First-principles data

According to r2SCAN, hexagonal BaHfS3 (barium hafnium sulfide) in P63mc has a formation enthalpy of -2.08 eV atom⁻¹.
According to r2SCAN, orthorhombic BaCu2P4 in Fddd has a formation enthalpy of -0.58 eV atom⁻¹.